hydrogen-terminated silicon (110) with one Si-H bond per top-layer atom, etch step (*Si)(*SiH)2SiF + HCl(g) → (*Si)(*SiH)SiClF + *SiH2 (HCl breaking the Si-Si chain bond), 1.25 nm² cell; HSE06-D3(BJ)//r2SCAN+rVV10 (remark: not checked against measurements); pre-reaction adsorption energy (negative = favorable) -0.24 eV; ΔE_rxn from isolated reactants to product 0.10 eV
a-SiO2 slab carrying 1.4 free OH per nm² of surface, etch step (*O)2SiF2 + HF(g) → (*O)SiF3 + *OH (HF breaking the Si-O back bond; once the site has reacted with 1 HF), at the Si that starts bonded to F at 1.58, F at 1.58, O at 1.59 and O at 1.60 Å, whose 1.60 Å bond breaks, 1.45 nm² cell; HSE06-D3(BJ)//r2SCAN+rVV10 (remark: not checked against measurements; one patch of a glass that a learned potential made; one site of one small amorphous model; the surface is metastable, as it has a lower form); pre-reaction adsorption energy (negative = favorable) -0.41 eV; ΔE_rxn from isolated reactants to product -0.33 eV; reaction energy ΔE at the best site identified (product minus isolated reactants) -0.55 eV